First-principles data

Crystal  Symmetry  Method  Result
AgGaSnSe4  I-4  r2SCAN+rVV10  normalized first moment of the occupied Sn 5s projected density of states about the VBM -7.91 eV; Sn 5p PDOS per atom integrated over occupied states 2.0; Se 4p PDOS per atom integrated over occupied states 4.5; normalized first moment of the occupied Se 4p projected density of states about the VBM -2.44 eV
Li3CmTe3  R-3  r2SCAN+rVV10  normalized first moment of the occupied Te 5p projected density of states about the VBM -1.60 eV